DFT results

niobium phosphide (NbP) [#109], (110)-oriented surface, film 3.5 angstroms in thickness
functional: DFT (PBE)
electron work function: 4.30 eV

Mg2Cu [Fddd], (010) surface, 8.9 Å film
functional: r2SCAN meta-GGA
electron work function: 3.77 eV

IrBi2 (010) [#14], film 13.6 angstroms in thickness
functional: DFT (PBEsol)
electron work function: 4.27 eV

B1 zirconium carbide (110), film 6.6 angstroms in thickness
functional: DFT-LDA
electron work function: 3.35 eV
lab value: ZrC (Fm-3m): work function = 3.8 eV

IrCuAl4 (100) [#97], film 9.1 angstroms in thickness
functional: DFT (PBE)
electron work function: 4.23 eV

Ta2NbP3, (10-10) film, about 10 Å thick ({11-20} on the underlying hexagonal axes), with Mo for the outermost Ta
functional: DFT-LDA
electron work function: 4.48 eV

hexagonal molybdenum disilicide (0001), film 4.4 angstroms in thickness
functional: DFT-LDA
electron work function: 4.71 eV
lab value: MoSi2 (I4/mmm): work function = 4.73 eV

Ni3Ga2Sb2 [C2/m], (001) surface, 10.3 Å film
functional: DFT (PBE)
electron work function: 4.11 eV